{"formula": "tetragonal TaPd2", "sg": "I4/mmm", "case": "(001) facet, 12.5 Å film", "xc": "PBEsol", "work function φ [eV]": 5.18}
{"formula": "AgZnGa", "case": "(11-20)-oriented film, about 9 Å thick, with Li for the outermost Ag", "xc": "r2SCAN", "work function φ [eV]": 3.73}
{"formula": "Ti2Ge", "sg": "I4/mmm", "case": "(001) surface, 7.1 Å film", "xc": "r2SCAN", "work function φ [eV]": 3.51}
{"formula": "monoclinic Hf2TiMoSi2", "sg": "P21/m", "case": "(100) facet, 13.8 Å film", "xc": "HSE12s", "work function φ [eV]": 3.09}